DFT results

DFT-PBEsol gives Sn$_2$AsPS$_6$ in R3, #146 a CBM effective mass of 0.42 mₑ.
DFT (LDA) predicts that Sn$_4$S$_7$Se in R3m, #160 has a CBM effective mass of 0.39 mₑ.
TASK gives Pb$_2$HgS$_3$ in Cmcm, #63 a CBM effective mass of 0.56 mₑ.
DFT-r2SCAN gives Ti$_4$Pt$_4$SnSi$_3$ in P$\bar{4}$3m, #215 a CBM effective mass of 0.61 mₑ.